We ran r²SCAN on Mg2VN3 [Cmc21] and found that its rms displacement of N along the a axis at 298 K is 0.074 Å, its b-axis RMS displacement of N at 298 K is 0.072 Å and its rms vibrational amplitude of nitrogen in the c direction at 298 K is 0.087 Å.